Calculated properties

[PBEsol on rescaled r²SCAN geometries] iridium [#225], (111) cleavage with Te replacing Ir atoms at the fracture plane, 1 Te per 4 primitive in-plane unit cells (planar density 3.91 × 10¹⁴ cm⁻²), electrically neutral cell, fracture plane between layers initially 2.22 Å apart (remark: not checked against measurements): change in the rigid work of separation per Te atom (from the pure crystal's) = -2.07 eV, peak traction (in rigid separation, estimated at r2SCAN's peak opening) = 32.8 GPa, relative change in the peak traction (from the pure crystal's, estimated at r2SCAN's peak opening) = -26.7 %